Calculated properties

Q: What does MS-B86bl give for TiAu4 (I4/m, #87) (uniaxially strained by +1% along [100])?
A: The electronic DOS in a window of about ±0.2 eV centered on the Fermi energy is 0.586 states/eV per atom.